First-principles data

r²SCAN+rVV10 run on orthorhombic RbBO2 in Cmc21, #36 finished: net spin moment = 0.00 Bohr magnetons per atom
r²SCAN run on cubic NiCaCs2F6 in Fm-3m, #225 finished: volume = 16.3 A^3/atom
r²SCAN+U run on monoclinic Al3Co5O12 in C2/m, #12 finished: volume = 9.2 A^3/atom
GGA-PBE run on LiYTe2 in P3m1 finished: ρ_calc = 4.60 g/cm³, formation energy with respect to competing phases = 12 meV/atom, crystal binding energy relative to isolated atoms = 3.96 eV atom⁻¹